DFT results

α-quartz silica in P3<sub>2</sub>21, trigonal, Zr–Na complex (Zr<sub>Si</sub>–Na<sub>i</sub>), q = 0, S = 1/2, approximately C1 symmetry / PBEsol on HSE06 geometries (remark: this charge is never the stable one) / total spin-up minus spin-down population of the Na atoms 0.01 electrons / total spin-up minus spin-down population of the O atoms 0.37 electrons / total spin-up minus spin-down population of the Si atoms 0.05 electrons / total spin-up minus spin-down population of the Zr atoms 0.57 electrons
rearranged form of bare monoclinic HfO2(001), then modified (added HCl: 5.7 per nm²), recoil ejection of HfCl2 from the surface, 10.75 eV recoil along the outward surface normal applied to HfCl<sub>2</sub> as a unit, bridging ligands included, 5 Hf-O and 1 Cl-Hf surface bonds, Hf 2.20 Å beneath the topmost atom, 1.06 nm² supercell, T = 0 K, single MD trajectory, fragment taken as the kicked atoms with any ligands carried along, less any that detached / r2SCAN molecular dynamics (remark: may be off, as the trajectory didn't conserve energy well) / force pulling the departing fragment back at t = 317.39 fs 1.06 eV/Å / force pulling the departing fragment back at t = 498.89 fs -0.30 eV/Å / force pulling the departing fragment back at t = 601.79 fs -0.12 eV/Å
XeF<sub>2</sub> on Si(111) terminated by one Cl atom per surface Si atom, coverage 0.87 per nm², reacted: split into Xe (unbound) and 2 × F (on Si), 2 Xe-F bonds opened / r2SCAN+rVV10 (remark: not checked against measurements; other products may be lower) / energy change on reactive adsorption of the gas-phase molecule (negative if exothermic) -4.89 eV